First-principles data

Task: estimate the rev-vdW-DF2 on r²SCAN+rVV10 geometries result for the reaction Si-O + H2O → Si-OH + H-O of one molecule with one Si-O bond in densified amorphous SiO2 (at one 1.61 Å bond picked as typical, with the attacked Si bonded to 4 O, and the leaving O to 2 Si at an angle of 143° to the bond) (remark: not checked against measurements; the glass is a bond-switching model; other bonds change too).
Answer: E(pre-reaction complex) − E(empty glass) − E(free molecule) 0.48 eV

Task: estimate the r²SCAN on r²SCAN+rVV10 geometries result for the reaction Si-CH3 + NH3 → Si-NH2 + CH4 of one molecule with one Si-CH3 bond in organosilicate glass (SiCOH) with two methyl groups to three Si (modelled as Si27C18O45H54) (at one 1.84 Å bond picked as typical, with the attacked Si bonded to 3 O and 1 C, and the leaving C to 3 H and 1 Si at angles of 109°, 111° and 113° to the bond) (remark: not checked against measurements; the glass is a bond-switching model).
Answer: E(pre-reaction complex) − E(empty glass) − E(free molecule) -0.11 eV

Q: What does rev-vdW-DF2 on r²SCAN+rVV10 geometries give for the reaction Si-N + NH3 → Si-NH2 + H-N of one molecule with one Si-N bond in a-SiCN:H with 39 at.% H (modeled as Si₃₆N₂₂C₂₈H₅₄) (one representative bond, length 1.77 Å, reacting Si center with 1 N and 3 C neighbors, departing N with 3 Si at 113° and 119° relative to the bond) (remark: not checked against measurements; the glass is a bond-switching model)?
A: The E(pre-reaction complex) − E(empty glass) − E(free molecule) is -0.41 eV.

Q: What does PBE0-D3(BJ) on r²SCAN+rVV10 geometries give for the reaction Si-O + HF → Si-F + H-O of one molecule with one Si-O bond in organosilicate glass (SiCOH) with CH2 as a quarter of its bridges (modelled as Si32C16O48H32) (at one 1.63 Å bond picked as typical, with the attacked Si bonded to 4 O, and the leaving O to 2 Si at an angle of 128° to the bond) (remark: not checked against measurements; the glass is a bond-switching model)?
A: The E(pre-reaction complex) − E(empty glass) − E(free molecule) is -0.32 eV.

Task: estimate the r²SCAN+rVV10 result for the reaction B-N + H2O → B-OH + H-N of one molecule with one B-N bond in amorphous SiBCN with 8% H (modelled as Si28B24N54C8H10) (at one 1.46 Å bond picked for a low transition state, with the attacked B bonded to 2 N and 1 C, and the leaving N to 1 B and 2 Si at angles of 109° and 114° to the bond) (remark: not checked against measurements; the glass is a bond-switching model; this glass's gap and easiest reactions may be those of defects).
Answer: E(pre-reaction complex) − E(empty glass) − E(free molecule) -0.78 eV

Q: What does r²SCAN+rVV10 give for the reaction Si-Si + H2 → Si-H + H-Si of one molecule with one Si-Si bond in hydrogenated amorphous silicon carbide (SiC:H) with 42% H (modelled as Si40C44H60) (at one 2.4 Å bond picked as typical, with the attacked Si bonded to 3 C and 1 Si, and the leaving Si to 1 H, 1 C and 2 Si at angles of 106°, 107° and 115° to the bond) (remark: not checked against measurements; the glass is a bond-switching model)?
A: The E(pre-reaction complex) − E(empty glass) − E(free molecule) is -0.11 eV.

Q: What does rev-vdW-DF2 on r²SCAN+rVV10 geometries give for the reaction P=O + HF → P(F)-OH of one molecule with one P=O bond in borophosphosilicate glass (BPSG) with 3 B and 2 P atoms per 14 Si atoms (Si₂₈B₆P₄O₇₅ cell) (at one 1.45 Å bond picked as typical, with the attacked P bonded to O at 1.45, O at 1.57, O at 1.57 and O at 1.58 Å, and the double bond's O to P at 1.45 Å, the 2nd of 2 such) (remark: not checked against measurements; the glass is a bond-switching model)?
A: The E(pre-reaction complex) − E(empty glass) − E(free molecule) is -0.79 eV.

Q: What does PBE0-D3(BJ) on r²SCAN+rVV10 geometries give for the reaction Si-O + HBr → Si-Br + H-O of one molecule with one Si-O bond in organosilica glass (SiCOH) with equimolar CH3 and Si (model composition Si₂₂C₂₂O₃₃H₆₆) (at a typical Si–O–Si linkage of 133°, breaking bond 1.63 Å, target Si bonded to 3 O and 1 C, leaving O to 2 Si) (remark: not checked against measurements; the glass is a bond-switching model)?
A: The E(pre-reaction complex) − E(empty glass) − E(free molecule) is 0.04 eV.

Task: estimate the r²SCAN+rVV10 result for the reaction P-O + NH3 → P-NH2 + H-O of one molecule with one P-O bond in Si₃₂P₄O₇₄ supercell representing PSG with Si/P = 8 (at a single typical bond 1.56 Å long, where the attacked phosphorus has 4 P–O bonds and the leaving oxygen has 1 O–P and 1 O–Si bonds 143° apart) (remark: not checked against measurements; the glass is a bond-switching model; other bonds change too).
Answer: E(pre-reaction complex) − E(empty glass) − E(free molecule) -0.61 eV

Q: What does PBE0-D3(BJ) on r²SCAN+rVV10 geometries give for the reaction Si-O + HCl → Si-Cl + H-O of one molecule with one Si-O bond in carbon-doped oxide (SiCOH) with one CH3 for every three Si (amorphous Si₃₀C₁₀O₅₅H₃₀ model) (attack at the Si of one SiO4 unit, 1.62 Å bond taken as typical, leaving O shared by 2 Si with a bridging angle of 137°) (remark: not checked against measurements; the glass is a bond-switching model)?
A: The E(pre-reaction complex) − E(empty glass) − E(free molecule) is -0.14 eV.

Q: What does r²SCAN+rVV10 give for the reaction Si-N + HF → Si-F + H-N of one molecule with one Si-N bond in non-crystalline Si₂N₂O (for one representative 1.75 Å Si–N bond, attacked Si coordinated by 4 N, leaving N by 3 Si, at 109° and 121° to the breaking bond) (remark: not checked against measurements; a learned potential made the glass)?
A: The E(pre-reaction complex) − E(empty glass) − E(free molecule) is -0.45 eV.

Q: What does r²SCAN+rVV10 give for the reaction Si-O + NH3 → Si-NH2 + H-O of one molecule with one Si-O bond in fluorosilicate glass (SiOF) with 7% F (modelled as Si36F8O68) (at one 1.63 Å bond picked for a low transition state and for a low product, with the attacked Si bonded to 4 O, and the leaving O to 2 Si at an angle of 123° to the bond) (remark: not checked against measurements; the glass is a bond-switching model; other bonds change too)?
A: The E(pre-reaction complex) − E(empty glass) − E(free molecule) is -0.47 eV.